hexagonal LaTa$_7$O$_{19}$ [P$\bar{6}$c2], no spin; r²SCAN; density: 8.40 g/cm³; cohesive energy: 7.42 eV/atom
RbNaSn2Sb2 [P3m1]; r²SCAN+rVV10; density: 4.72 g/cm³; energy above competing phases: 2 meV/atom; cohesive energy: 2.78 eV/atom
orthorhombic Ca$_2$TiS$_4$ [Pbam]; r²SCAN+rVV10; density: 2.87 g/cm³; energy above competing phases: 75 meV/atom; cohesive energy: 5.08 eV/atom
rhombohedral ordered HfOs$_2$Sn$_{0.5}$Ge$_{0.5}$ [R$\bar{3}$m]; r²SCAN; density: 16.95 g/cm³; energy above competing phases: 132 meV/atom; cohesive energy: 6.84 eV/atom
orthorhombic TiMoB$_4$ [Immm]; r²SCAN; density: 6.04 g/cm³; energy above competing phases: 42 meV/atom; cohesive energy: 6.59 eV/atom; states at Fermi level: 0.30 per eV per atom
tetragonal PdRe$_2$O$_8$ [P$\bar{4}$]; vdW-DF3-opt2; density: 5.41 g/cm³; energy above competing phases: 50 meV/atom
cubic Sc$_8$N$_7$ [P4$_3$32]; r²SCAN; density: 4.14 g/cm³; energy above competing phases: -8 meV/atom; cohesive energy: 6.43 eV/atom; states at Fermi level: 0.14 per eV per atom
rhombohedral Ba$_3$PdSi [R3]; r²SCAN; density: 4.75 g/cm³; cohesive energy: 3.41 eV/atom
TcGa2Sn [P2_1/c]; r²SCAN+rVV10; density: 7.58 g/cm³; cohesive energy: 4.26 eV/atom
orthorhombic Sr$_2$MgBi$_2$ [Cmc2$_1$]; r²SCAN+rVV10; density: 5.82 g/cm³; energy above competing phases: -34 meV/atom; cohesive energy: 3.13 eV/atom
Ti4N3 [C2/m]; r²SCAN; density: 5.15 g/cm³; energy above competing phases: 1 meV/atom; cohesive energy: 6.49 eV/atom; states at Fermi level: 0.48 per eV per atom
tetragonal LaCu$_2$Sn$_2$ [P4/nmm]; r²SCAN; density: 7.79 g/cm³; energy above competing phases: -22 meV/atom; cohesive energy: 4.15 eV/atom; states at Fermi level: 0.36 per eV per atom
orthorhombic LiTiO$_2$ [Pmmn]; r²SCAN; density: 3.99 g/cm³; energy above competing phases: 42 meV/atom; cohesive energy: 5.82 eV/atom; states at Fermi level: 0.24 per eV per atom; vs observed: LiTiO2 (Fm-3m): density = 3.8 g/cm³ (powder, cubic, disordered Li and Ti)
hexagonal Ti$_2$MoC$_3$ [P6$_3$/mmc]; r²SCAN; density: 6.24 g/cm³; energy above competing phases: -16 meV/atom; cohesive energy: 7.07 eV/atom; states at Fermi level: 0.03 per eV per atom
rhombohedral SnPo [R3m]; r²SCAN+rVV10; density: 7.93 g/cm³; energy above competing phases: -40 meV/atom; cohesive energy: 3.10 eV/atom
trigonal Cu$_2$Zn$_2$Ga [P3m1]; r²SCAN; density: 7.65 g/cm³; energy above competing phases: 12 meV/atom; cohesive energy: 2.82 eV/atom; states at Fermi level: 0.23 per eV per atom
Ti2WOs [Fm-3m]; r²SCAN; density: 12.90 g/cm³; energy above competing phases: 132 meV/atom; cohesive energy: 6.68 eV/atom; states at Fermi level: 0.88 per eV per atom
monoclinic TiSeI [P2$_1$/c], no spin; r²SCAN+rVV10; density: 5.30 g/cm³; cohesive energy: 4.09 eV/atom; states at Fermi level: 0.993 per eV per atom
Mn3Fe5O12 [R-3]; r²SCAN+U; density: 5.01 g/cm³; energy above competing phases: 20 meV/atom
alpha-Ge$_3$N$_4$; r²SCAN; density: 5.24 g/cm³; energy above competing phases: -155 meV/atom; cohesive energy: 4.56 eV/atom; vs observed: density = 5.25 g/cm³ (α)
cubic VTcTe [F$\bar{4}$3m]; r²SCAN+rVV10; density: 8.35 g/cm³; energy above competing phases: 353 meV/atom; cohesive energy: 4.78 eV/atom
cubic ScHfCo$_4$ [F$\bar{4}$3m]; r²SCAN; density: 9.36 g/cm³; energy above competing phases: 18 meV/atom; cohesive energy: 5.15 eV/atom; states at Fermi level: 0.92 per eV per atom
LiSiAsO5 [P-1]; r²SCAN; density: 3.99 g/cm³; energy above competing phases: 146 meV/atom; cohesive energy: 4.97 eV/atom
tetragonal Ga$_4$Si [I4/m]; r²SCAN; density: 5.82 g/cm³; energy above competing phases: 283 meV/atom; cohesive energy: 2.92 eV/atom; states at Fermi level: 0.38 per eV per atom